Within AM05, delafossite AgInO₂ (R3̄m) ((0001)-plane biaxial strain: +3.6%, cell clamped out of plane) is found to have a strain energy per atom of 25.47 meV atom⁻¹ and an average in-plane normal stress (+ tensile, − compressive) of 6.897 GPa. In₂Cu (P3̄m1) was studied in DFT (LDA), where its DOS near EF (about ±0.2 eV) equals 0.358 states/eV per atom.